DFT results

monoclinic Li3Cu2Cl5 [C2/m, no. 12]
functional: DFT-PBEsol
mean distance from Li to its 6 nearest neighbours: 2.593 Å